Calculated properties

N2SrTi (P4/nmm), N self-interstitial, at the allowed chemical potentials that minimize its formation energy | r²SCAN with HSE06 band edges | defect formation energy of the +1 charge state for EF at the valence band edge 1.68 eV | defect formation energy of the 0 charge state for EF at the valence band edge 2.50 eV | defect formation energy of the -1 charge state for EF at the valence band edge 4.47 eV
Ti2Pt2SnSi (Pm), Ga on Si's site, site 1a at 0.25 0 0.24, in the growth that favours it most | r²SCAN with HSE06 band edges | defect formation energy of the 0 charge state for EF at the valence band edge 0.38 eV | defect formation energy of the -1 charge state for EF at the valence band edge 0.41 eV
CuH3Na2 (Cmce), Co substituting for Cu, μi fixed by the host's decomposition phases | r²SCAN with HSE06 band edges | defect formation energy of the +2 charge state for EF at the valence band edge -0.02 eV | defect formation energy of the +1 charge state for EF at the valence band edge 0.16 eV | defect formation energy of the 0 charge state for EF at the valence band edge 1.50 eV | defect formation energy of the -1 charge state for EF at the valence band edge 4.21 eV | defect formation energy of the -2 charge state for EF at the valence band edge 7.86 eV
strontium scandate (Pnma), Sr vacancy, at the allowed chemical potentials that minimize its formation energy | r²SCAN with HSE06 band edges | defect formation energy of the +2 charge state for EF at the valence band edge 2.98 eV | defect formation energy of the +1 charge state for EF at the valence band edge 2.76 eV | defect formation energy of the -1 charge state for EF at the valence band edge 3.96 eV | defect formation energy of the -2 charge state for EF at the valence band edge 5.01 eV
ZrCuSiAs-type AsLaOZn, La vacancy, at the allowed chemical potentials that minimize its formation energy | r²SCAN with HSE06 band edges | defect formation energy of the 0 charge state for EF at the valence band edge 3.93 eV | defect formation energy of the -1 charge state for EF at the valence band edge 3.94 eV | defect formation energy of the -2 charge state for EF at the valence band edge 4.00 eV | defect formation energy of the -3 charge state for EF at the valence band edge 4.14 eV
Tm6UO12 (R-3), Tm vacancy, in the growth that favours it most | r²SCAN with HSE06 band edges | defect formation energy of the +3 charge state for EF at the valence band edge 2.92 eV | defect formation energy of the +1 charge state for EF at the valence band edge 4.23 eV | defect formation energy of the 0 charge state for EF at the valence band edge 5.69 eV | defect formation energy of the -2 charge state for EF at the valence band edge 8.75 eV | defect formation energy of the -3 charge state for EF at the valence band edge 10.75 eV
GaAl3Sb4 (P-43m), O on Sb's site, in the growth that favours it most | r²SCAN+rVV10 with HSE06 band edges (remark: further charges may be stable) | defect formation energy of the +1 charge state for EF at the valence band edge 2.79 eV | defect formation energy of the 0 charge state for EF at the valence band edge 3.44 eV | defect formation energy of the -1 charge state for EF at the valence band edge 3.98 eV
molybdenum disulfide (P63/mmc), H interstitial, at the allowed chemical potentials that minimize its formation energy | r²SCAN+rVV10 with HSE06 band edges (remark: The perfect crystal gains by a distortion that a defect or a carrier set off in another calculation, so it is probably unstable at 0 K, and these numbers are for the undistorted form) | defect formation energy of the +1 charge state for EF at the valence band edge 0.95 eV | defect formation energy of the 0 charge state for EF at the valence band edge 2.22 eV | defect formation energy of the -1 charge state for EF at the valence band edge 3.64 eV
chalcopyrite BCuS2, B vacancy, at the allowed chemical potentials that minimize its formation energy | r²SCAN with HSE06 band edges | defect formation energy of the +2 charge state for EF at the valence band edge 2.78 eV | defect formation energy of the +1 charge state for EF at the valence band edge 2.40 eV | defect formation energy of the -2 charge state for EF at the valence band edge 4.50 eV | defect formation energy of the -3 charge state for EF at the valence band edge 5.53 eV
ordered In0.5Al0.5N (I-42d), Al self-interstitial, μi fixed by the host's decomposition phases | r²SCAN with HSE06 band edges (remark: further charges may be stable) | defect formation energy of the +3 charge state for EF at the valence band edge -0.75 eV
zinc orthostannate (Cmmm), Ni substituting for Sn, at the allowed chemical potentials that minimize its formation energy | r²SCAN with HSE06 band edges (remark: further charges may be stable) | defect formation energy of the 0 charge state for EF at the valence band edge 1.91 eV | defect formation energy of the -1 charge state for EF at the valence band edge 3.22 eV | defect formation energy of the -2 charge state for EF at the valence band edge 5.49 eV
ordered Hg0.25Cd0.75Cl2 (R-3m), S substituting for Cl, Wyck. 18h, x/a = 0.16, y/b = 0.84, z/c = 0.58, μi fixed by equilibrium with the decomposition phases | r²SCAN+rVV10 with HSE06 band edges | defect formation energy of the +3 charge state for EF at the valence band edge -0.69 eV | defect formation energy of the +2 charge state for EF at the valence band edge 0.28 eV | defect formation energy of the +1 charge state for EF at the valence band edge 0.62 eV | defect formation energy of the 0 charge state for EF at the valence band edge 1.83 eV | defect formation energy of the -1 charge state for EF at the valence band edge 3.40 eV